Calculated properties

h-BN (space group P63/mmc), vacancy of N next to interstitial H, at the measured lattice, charge -1, spin 1/2, about Cs symmetry, nucleus: B with 1 H at 1.17 Å and 2 N at 1.43 Å, 2.64 Å from the atom with the most spin / hybrid DFT (HSE06) (remark: in a test radical the isotropic part was over 25% off the all-electron value) / principal ¹¹B hyperfine coupling constant of smallest magnitude 22.5 MHz / principal ¹¹B hyperfine coupling constant with the second-largest absolute value 23.0 MHz / largest-magnitude principal value of the ¹¹B hyperfine tensor 30.5 MHz / core polarisation term of the ¹¹B isotropic HFCC -2.13 MHz